Calculated properties

compound; system; theory; remark; base-10 logarithm of the per-site net rate in s⁻¹ at 150 °C, assuming no competing reactions; base-10 logarithm of the per-site net rate in s⁻¹ at 250 °C, assuming no competing reactions; base-10 logarithm of the per-site net rate in s⁻¹ at 350 °C, assuming no competing reactions
amorphous SiO2 with 4.1 OH per 100 Å² of surface; "reaction [C4H9O3P]H* + HfI4 → [C4H9O3P]HfI3* + HI at a full inhibitor layer of butylphosphonic acid (bound by BuPO3H2 + OH* → PC4H10O3* + H2O; 3.4 per nm²), less one molecule per cell,, 1.45 nm² surface unit cell, gas-phase pressure of 10 Pa"; transition-state theory on optB88-vdW//r2SCAN+rVV10; "not checked against measurements; a chelated product may be lower; from a constrained structure, not a true saddle; one patch of a glass that a learned potential made; the products lie above the transition state; the slab has a lower form; with estimated vibrations"; 3.8; 3.9; 3.9